DFT results

compound & space group & functional & average bond length from Ge to its 9 closest atoms [Å] \\
\hline
Hf$_{2}$TiSiGe & Pmc2$_{1}$ & r2SCAN & 2.729 \\